DFT results

Calculations on the recoil ejection of S from the surface of initially clean Mo(110) with 3.6 S atoms added per nm² (kick along the outward normal to the S atom, which has 4 S-Mo bonds to the surface and is outermost, 0.84 nm² cell at 0 K, one trajectory after a recoil of 7.057 eV) with r2SCAN molecular dynamics yield an elevation of S relative to its starting height at an elapsed time of 8.44 fs of 0.53 Å, an elevation of S relative to its starting height at an elapsed time of 18.48 fs of 1.06 Å, an elevation of S relative to its starting height at an elapsed time of 31.91 fs of 1.58 Å, an elevation of S relative to its starting height at an elapsed time of 47.54 fs of 2.02 Å, an elevation of S relative to its starting height at an elapsed time of 71.92 fs of 2.53 Å and an elevation of S relative to its starting height at an elapsed time of 101.64 fs of 3.00 Å.